Computed values

Within PBEsol+DMFT, Co4Cu4Pt (I4/mmm) is found to have a largest persistent d-electron local moment in the paramagnet of 1.078 Bohr magnetons, a largest instantaneous d-shell moment m_inst of 1.671 Bohr magnetons and a m*/m_band of 2.744.
CIN (Pmmn) was studied in rVV10, where its heat of formation equals 0.3 eV per atom. In experiments on CIN (R3m), the formation enthalpy is 169 kJ/mol (298 K).
Within r²SCAN, N2S2SiV2 (P-6m2) is found to have a heat of formation of -1.0 eV per atom.
Within r²SCAN, Ir2Si2Sr (I4/mmm) (uniaxial [100] strain of -3%) is found to have a mean density of states in a window of roughly ±0.2 eV centred on E_F of 0.255 states/eV per atom, a strain energy per atom of 12.70 meV per atom and a σ_uniaxial (tensile > 0) of -7.335 GPa.
Within r2SCAN+rVV10, C7Si9 (P3m1) (with the lattice vectors of Ge9C7) (remark: doubtful: a control may not isolate what it is meant to, or may not be quite as described) is found to have a nearest-neighbor distance averaged over all atoms of 1.914 Å and a d_avg (Si site to first-shell neighbours) of 2.391 Å.
Within PBEsol+D3(BJ), CsBrF6 (cesium hexafluorobromate) (R-3m) (remark: doubtful) is found to have a directionally averaged hole effective mass (harmonic mean) of 5.072 mₑ.
Zr2HfCu3 (P4/mmm) was studied in PET-OMat-S (machine-learned potential), where its elastic stiffness c44 equals 44.15 GPa, its ν_VRH equals 0.399, its isotropic aggregate V_P equals 4.109 km s⁻¹, its v_t (polycrystal) equals 1.682 km s⁻¹ and its Debye temperature from elastic wave velocities equals 219.3 K.
Within rev-vdW-DF2, HfPt2Se8Sn (P2/m) (remark: doubtful: the gap is so narrow that the bands may be crossed or inverted) is found to have a computed smallest direct gap of 0.470 eV.
Within HSE, FeSb2Y6 (P-62m) is found to have a net magnetization of 0.1 Bohr magnetons per atom.
Within r²SCAN, Au2Al2SeS3 (C2) (on the lattice of Ag2Al2SeS3) is found to have a directionally averaged hole effective mass (harmonic mean) of 0.674 mₑ, a G_H of 18.02 GPa, an isotropic Young's modulus in the Voigt–Reuss–Hill (VRH) scheme of 45.92 GPa, a ν_VRH of 0.274 and an isotropic aggregate V_P of 3.135 km s⁻¹.
O6SiSnZn2 (R3) was studied in SevenNet-l3i5 (machine-learned potential), where its volume per atom equals 10 Å³ per atom.
Within GGA-PBEsol, BaCaMnO4 (I4mm) (on the lattice of BaSrMnO4) is found to have a net magnetization of 0.0 Bohr magnetons per atom.